Simulation summary

We ran rev-vdW-DF2 on In substituting for Zn in PdCuZnAl in P4mm (1 in 8) (remark: doubtful: it includes the strain energy of another functional's geometry) and found that its ΔE_sub is 0.50 eV. When a (001)-oriented surface of FePt₂ in I4₁/amd, No. 141 (t_film = 17.2 Å) is calculated with PBEsol, the γ_surf is 2.60 J/m². When Na_Nb (site 2 of 2) in niobium(IV) selenide (NbSe₂) in P6₃/mmc, No. 194 (site fraction 1/12) is calculated with rev-vdW-DF2, the ΔE_sub is 2.87 eV. When a (010)-oriented surface of FeCo₆Ga₃ in P2₁/m, No. 11 (t_film = 8.0 Å) is calculated with PBEsol, the γ_surf is 2.02 J/m². We ran rVV10 on a two-dimensional crystal of HgVO₃ in P1̄, No. 2 (2-layer slab) and found that its ionization potential (IP) is 7.77 eV. We ran SevenNet-0 (machine-learned potential) on Ta₂Cr₂MoFe in C2/m, No. 12 and found that its Hill-averaged shear modulus GH is 48.76 GPa, its VRH-averaged elastic modulus E is 135.8 GPa, its Γ-point frequency of the computational cell's topmost phonon branch is 292.8 cm-1, its mixing enthalpy with respect to R3̄m Ta₂Cr₃Fe and R3̄m Ta₂Mo₃Fe is 13.49 meV/atom, its Poisson's ratio (Voigt–Reuss–Hill average) is 0.393 and its longitudinal sound velocity vl (polycrystalline) is 4.832 km s⁻¹. When Vac_Cu⁰ (10-fold site) in YNi₄Cu₈ in C2/m, No. 12 (26-atom supercell, referenced to the pure elements) is calculated with LDA (remark: doubtful: it includes the strain energy of another functional's geometry), the E_f is 1.60 eV. When Ca₃Y in P4/nmm, No. 129 is calculated with r2SCAN+SOC, the electronic DOS in a window of about ±0.4 eV centered on the Fermi energy is 1.170 states/eV per atom. We ran r2SCAN on Sb substituting for Sn in Cu2CdSnS3Se in Cm (1 in 4) and found that its ΔE_sub is 1.39 eV. When Ga6As4PSb in P1 is calculated with GFN1-xTB (tight binding), the mixing enthalpy with respect to Cm Ga₆P₅Sb and Cm Ga₆As₅Sb is -2.410 meV/atom. When Va_V⁰ (3-fold site) in V₄C₂Si in Cmcm, No. 63 (42-atom supercell, referenced to the pure elements) is calculated with r2SCAN, the E_f is 3.34 eV. When a (110)-oriented surface of Ta₂MnFe in P4/mmm, No. 123 (t_film = 6.4 Å) is calculated with HSE06, the electronic DOS in a window of about ±0.2 eV centered on the Fermi energy is 0.416 states/eV per atom, the spin polarisation in the vicinity of the Fermi level is -18.23 % and the max. atomic spin moment ms is 3.605 μ_B. We ran PBEsol on Si_Co⁰ (next to 2 Hf and 6 Si) in Hf₃Co₂Ni₂Si₅ in Pmm2, No. 25 (24-atom supercell, referenced to the pure elements) and found that its E_f is 0.62 eV. We ran r2SCAN on In₂BiO₂ in Fmmm, No. 69 and found that its electronic DOS in a window of about ±0.4 eV centered on the Fermi energy is 0.293 states/eV per atom. We ran HSE06 on FePt2Ga in I4/mmm (remark: doubtful: the cells may be in different spin or electronic states, so their differences needn't come from the stated change) and found that its spin polarisation in the vicinity of the Fermi level is -16.94 % and its max. atomic spin moment ms is 3.351 μ_B. When a neutral Ga vacancy (12-fold site) in Rh2Ga5 in P-1 (28-atom cell, Rh-rich) is calculated with mBEEF (remark: doubtful: it includes the strain energy of another functional's geometry), the E_f is 0.49 eV.